Computed values

At the PBEsol level, a (10-11) film of Mg8Ag6Sn (about 13 Å thick (on the ordered crystal's own axes), with Pd for the outermost Ag) shows an average nearest-neighbor distance of 2.709 Å, a distance between the outermost atomic planes of 10.95 Å and a nearest-neighbour separation between a substitutional atom and the host film of 2.585 Å.

At the r2SCAN level, the (110) facet of InZnLaMg in F-43m, #216 (5.1 Å film) shows an average nearest-neighbor distance of 2.934 Å, an extent of the slab's atomic coordinates along the surface normal of 3.157 Å and a minimum distance between any two atoms of 2.808 Å.

According to HSE06, the (010) facet of Cd5Se3Te2 in R3m, #160 (8.8 Å film) has an average nearest-neighbor distance of 2.646 Å, an extent of the slab's atomic coordinates along the surface normal of 7.518 Å and a minimum distance between any two atoms of 2.591 Å.

At the r2SCAN level, the (10-10) surface of PtAgBi2 in P-3m1 (7.7 Å film) shows an average nearest-neighbor distance of 2.789 Å, an extent of the slab's atomic coordinates along the surface normal of 6.154 Å and a minimum distance between any two atoms of 2.754 Å.

At the r2SCAN+D3(BJ) level, a two-dimensional (2D) nanosheet of ThNAt in P4/nmm, #129 (1 layer) shows an average nearest-neighbor distance of 2.771 Å, a distance between the outermost atomic planes of 6.483 Å and an a of 4.132 Å.

At the PBEsol level, the (100) facet of CuAu4 in I4/m, #87 (12.8 Å film) shows an average nearest-neighbor distance of 2.722 Å, an extent of the slab's atomic coordinates along the surface normal of 11.99 Å and a minimum distance between any two atoms of 2.650 Å.

At the PBEsol level, a film, in (11-20) orientation, of Cu2RhBa (about 8 Å thick (on the ordered crystal's own axes), with Ni for the outermost Cu) shows an average nearest-neighbor distance of 2.534 Å, a distance between the outermost atomic planes of 6.683 Å and a nearest-neighbour separation between a substitutional atom and the host film of 2.359 Å.

At the r2SCAN level, the (110) facet of In6PSb5 in C2/m, #12 (7.9 Å film) shows an average nearest-neighbor distance of 2.785 Å, an extent of the slab's atomic coordinates along the surface normal of 8.333 Å and a minimum distance between any two atoms of 2.589 Å.

At the r2SCAN level, the (110) surface of Ti3Fe2Pd in P4/mmm (8.1 Å film) shows an average nearest-neighbor distance of 2.476 Å, an extent of the slab's atomic coordinates along the surface normal of 6.404 Å and a minimum distance between any two atoms of 2.322 Å.

According to r2SCAN, the (100) surface of MoCo2Pt in I-4m2 (7.3 Å film) has an average nearest-neighbor distance of 2.564 Å, an extent of the slab's atomic coordinates along the surface normal of 5.552 Å and a minimum distance between any two atoms of 2.525 Å.

At the HSE06 level, the (11-20) facet of TlYSSe in P63mc, #186 (6.0 Å film) shows an average nearest-neighbor distance of 2.747 Å, an extent of the slab's atomic coordinates along the surface normal of 5.505 Å and a minimum distance between any two atoms of 2.591 Å.

According to r2SCAN, the (100) facet of Al2Cu5Si in I4/mmm, #139 (7.5 Å film) has an average nearest-neighbor distance of 2.437 Å.

At the HSE06 level, the (100) surface of CdZn2STe2 in I-4m2 (4.2 Å film) shows an average nearest-neighbor distance of 2.462 Å, an extent of the slab's atomic coordinates along the surface normal of 3.878 Å and a minimum distance between any two atoms of 2.246 Å.

According to r2SCAN, the (110) facet of AuPt3 in P4/mmm, #123 (7.9 Å film) has an average nearest-neighbor distance of 2.759 Å, an extent of the slab's atomic coordinates along the surface normal of 6.231 Å and a minimum distance between any two atoms of 2.717 Å.

At the HSE06 level, the (010) facet of ZnBa2AsSb in P21/m, #11 (11.5 Å film) shows an average nearest-neighbor distance of 2.718 Å, an extent of the slab's atomic coordinates along the surface normal of 9.569 Å and a minimum distance between any two atoms of 2.245 Å.

At the r2SCAN level, the (010) facet of ZrY5N6 in C2/m, #12 (10.2 Å film) shows an average nearest-neighbor distance of 2.240 Å, an extent of the slab's atomic coordinates along the surface normal of 8.423 Å and a minimum distance between any two atoms of 2.074 Å.

According to r2SCAN, the (110) facet of GaCoRuMn in F-43m, #216 (8.2 Å film) has an average nearest-neighbor distance of 2.489 Å, an extent of the slab's atomic coordinates along the surface normal of 6.547 Å and a minimum distance between any two atoms of 2.455 Å.

At the r2SCAN level, the (11-20) facet of SnAgNb4C2 in P-6m2, #187 (6.3 Å film) shows an average nearest-neighbor distance of 2.270 Å, an extent of the slab's atomic coordinates along the surface normal of 5.552 Å and a minimum distance between any two atoms of 2.051 Å.

At the HSE06 level, the (010) surface of CsNa2F3 in Immm (6.9 Å film) shows an average nearest-neighbor distance of 2.359 Å, an extent of the slab's atomic coordinates along the surface normal of 4.614 Å and a minimum distance between any two atoms of 2.184 Å.

At the r2SCAN level, the (11-20) facet of GaMo2C in R3m, #160 (6.0 Å film) shows an average nearest-neighbor distance of 2.183 Å, an extent of the slab's atomic coordinates along the surface normal of 4.791 Å and a minimum distance between any two atoms of 1.977 Å.

At the HSE06 level, the (010) surface of CdGePAs in Cc (8.2 Å film) shows an average nearest-neighbor distance of 2.410 Å, an extent of the slab's atomic coordinates along the surface normal of 7.224 Å and a minimum distance between any two atoms of 2.309 Å.

At the r2SCAN+rVV10 level, a two-dimensional (2D) nanosheet of SnZrS4 in Pmn21, #31 (2 layers) shows an average nearest-neighbor distance of 2.557 Å, a distance between the outermost atomic planes of 8.899 Å and an avg. interlayer spacing of 5.980 Å.

According to r2SCAN, the (010) facet of GaIn3PSb3 in Cm, #8 (8.8 Å film) has an average nearest-neighbor distance of 2.597 Å, an extent of the slab's atomic coordinates along the surface normal of 7.472 Å and a minimum distance between any two atoms of 2.320 Å.

At the r2SCAN level, the (11-20) facet of MoW4Nb in P3m1, #156 (6.7 Å film) shows an average nearest-neighbor distance of 2.687 Å, an extent of the slab's atomic coordinates along the surface normal of 4.657 Å and a minimum distance between any two atoms of 2.668 Å.